ZnGa$_{2}$GeN$_{4}$ (I$\bar{4}$, No. 82) by PET-OMAD-S (machine-learned potential) (remark: without LO-TO splitting) -> highest phonon wavenumber at q = 0 (without LO–TO splitting) 690 cm⁻¹
AgYSe$_{2}$ (P2$_{1}$2$_{1}$2$_{1}$, No. 19) by HSE -> theoretical direct band gap 2.096 eV
Ga$_{3}$Al$_{2}$P$_{2}$Bi$_{3}$ (R3m, No. 160) by DFT-LDA -> electronic density of states near the Fermi level (within about 0.2 eV) 0.110 states/eV per atom
Mg$_{2}$Cd$_{2}$STe$_{3}$ (P3m1, No. 156) by r2SCAN+SOC -> volume per atom 31.7 Å³/atom
ZrS2 (R-3m), +2% biaxial strain in the (0001) plane by MACE-MPA-0+D3(BJ) (machine-learned potential) -> volume per atom 23.0 Å³/atom
AgScSe$_{2}$ (R3m, No. 160), uniaxial strain ∥ [0001]: +3% by DFT-LDA -> volume per atom 22.3 Å³/atom
TeSe$_{2}$ (C2/m, No. 12) by HSE06+D3(BJ) (remark: doubtful: it relaxed to a cell whose proportions differ from the given one's by over 8%) -> theoretical VBM–CBM gap 0.52 eV
GeSi$_{6}$C (P3m1, No. 156) by HSE -> lowest optical phonon frequency at Γ (imaginary shown as negative) 67.81 cm⁻¹
Ga$_{2}$Ti$_{6}$C (Fm$\bar{3}$m, No. 225) by GGA-PBEsol -> volume per atom 14.8 Å³/atom
Ni$_{2}$YMgSi$_{2}$ (P$\bar{3}$m1, No. 164) by PET-OMat-S (machine-learned potential) -> volume per atom 15.8 Å³/atom
Co$_{3}$RhPd (Cmmm, No. 65) by GGA-PBEsol -> formation energy per atom 0.09 eV atom⁻¹
Al$_{2}$GeSi (Cm, No. 8) by WC (remark: doubtful) -> average v$_{F}$ 8.804 10⁵ m/s